Computed values

1. bct Sn (I4/mmm), (001) surface, 21.9 Å film: HSE electron work function 4.03 eV [expt.: Sn (β (white tin), I41/amd): work function = 4.3 eV (photoelectric)]
2. YIr4Ga6 (I-42m, tetragonal), (001) face, t_film = 13.8 Å: r²SCAN electron work function 4.59 eV